Computed values

orthorhombic La438 in Fmmm, orthorhombic, Ir replacing Ni (Ir_Ni) (site 1 of 2), 1 in 6 by r2SCAN+rVV10 (remark: doubtful: the cells may be in different spin or electronic states, so their differences needn't come from the stated change) => substitution energy E_sub 0.64 eV
rhombohedral Sc8C3Se3O in R-3m, rhombohedral, neutral N interstitial (N_i), 30-atom cell, from the pure elements by SevenNet-l3i5 (machine-learned potential) => formation energy E_f -2.88 eV
trigonal TlGeSbBr6(11-20) surface in P312, trigonal, 10.7 Å film by N12 => CBM depth below vacuum 3.81 eV
monoclinic GaInNAs(0 1 0) surface in Cm, monoclinic, 3.7 Å film by HSE => E_vac − E_VBM 5.71 eV
hexagonal Cu4NiCa in P-6m2, hexagonal by GAM => average DOS within approximately ±0.4 eV of the Fermi level 0.424 states/eV per atom
Ag3Te in I4/mmm by r2SCAN+D4+SOC => average DOS within approximately ±0.2 eV of the Fermi level 0.144 states/eV per atom
monoclinic MoTaS3Se in Cm, monoclinic, nanosheet, 1 layer by MACE-MPA-0 (machine-learned potential) (remark: doubtful: it includes the strain energy of another functional's geometry) => formation enthalpy -0.91 eV atom⁻¹
orthorhombic IrV2Ti in Ama2, orthorhombic by PET-OMAD-S (machine-learned potential) => formation enthalpy -0.52 eV atom⁻¹